First-principles data

Calculations on free-standing 2H-WS₂ monolayer with Se replacing one S atom and a neighbouring S atom missing from the same plane with hybrid DFT (HSE06) (remark: not checked against measurements) yield an E_form of the neutral defect relative to elemental solid Se and α-S of 3.44 eV.